| Formula | Space group | Functional | Absorption of a small sphere in water (400 to 700 nm) [μm²/μm³] | Absorption of a small sphere in water (700 to 1350 nm) [μm²/μm³] |
|---|---|---|---|---|
| Nb5RuIr4 | P4/mmm | r²SCAN | 7.9 | 6.2 |
| LaNi2Zn5 | Immm | r²SCAN | 19 | 3.3 |
| La6CBi2 | Fm-3m | r2SCAN+rVV10 | 14 | 9.9 |
| Hf2 Pt1 Rh5 | Pbam | r²SCAN | 11 | 4.0 |